- vacant O site with 2 N occupying 2 adjacent O sites, near the amorphous SiO2/amorphous InGaZnO4 interface, 0.7 Å into the a-InGaZnO4 from interface 2: DFT-HSE06 (remark: one site in one model; one charge is only metastable; its depth differs with its charge; this method missed its lab check) +3/+2 trap level above the valence band edge of amorphous InGaZnO4 -0.05 eV, +1/0 trap level above the valence band edge of amorphous InGaZnO4 2.73 eV, 0/-1 trap level above the valence band edge of amorphous InGaZnO4 3.76 eV, 0/-2 trap level above the valence band edge of amorphous InGaZnO4 3.19 eV
- Al vacancy with added H near the amorphous Al2O3/amorphous InGaZnO4 interface, 1.8 Å into the a-Al2O3 from interface 1: DFT-r2SCAN (remark: one site in one model; the glass itself may hold the carrier; the passivant doesn't stay bonded at the defect; its depth differs with its charge; the same calculation in HSE06 missed its lab check) 0/-2 trap level above the valence band edge of amorphous InGaZnO4 0.40 eV